Calculated properties

r2SCAN predicts that the (100) surface of Tl2ZnSiSe4 (space group I-42m) has a surface energy of 0.2 J/m².

r2SCAN gives Hf<sub>3</sub>TcAl<sub>2</sub> (space group P-3m1) a computed band gap of 0.0 eV.

r2SCAN+rVV10 predicts that AsSF (space group P212121) has a shear modulus of 12 GPa and a Young's modulus of 30 GPa.

perturbation theory (r2SCAN) predicts that cinnabar HgTe (space group P3121) (temperature: 600, bands: hse06, carriers: holes, doping: 19) has an electronic permittivity, as AMSET was given it of 12.2.

Boltzmann equation in r2SCAN predicts that CuAlSeS (space group I2<sub>1</sub>2<sub>1</sub>2<sub>1</sub>) has a share of the lattice thermal conductivity that is tunnelling between modes at 300 K by the Boltzmann equation in r2SCAN of 2.39 %, a ratio of the best direction's lattice thermal conductivity to the worst's at 300 K by the Boltzmann equation in r2SCAN of 1.04, a lattice thermal conductivity in its worst direction at 300 K by the Boltzmann equation in r2SCAN of 5.00 W/(m K), a mean width of the phonons, as a share of their frequency, at 300 K by the Boltzmann equation in r2SCAN of 2.73 % and a mean lattice thermal conductivity in r2SCAN at 300 K of 5.1 W/(m K).

PBEsol, with HSE06's band energies gives Mg<sub>5</sub>CdS<sub>6</sub> (space group C2/m) an acoustic phonons' share of the holes' resistance, to the nearest 5% of 5 %, a momentum relaxation time of holes of 14 fs, a hole mobility from full matrix elements, along the best axis of 69 cm²/(V s), a size of the Seebeck coefficient with 10¹⁸ holes per cm³, by that model of 410 μV/K, a holes' density-of-states mass on HSE06's bands of 0.81 mₑ and a weighted hole mobility, the mobility times the density-of-states mass to the power 3/2 of 28 cm²/(V s).

PBEsol predicts that Ti3NbW2C6 (space group C2/m) has a density of 9.22 g/cm³, an energy above competing phases of 64 meV/atom and a states at Fermi level of 0.36 per eV per atom.

PBEsol predicts that NiBe4Zn (space group F-43m) has a resistivity at 300 K of 11 μΩ cm.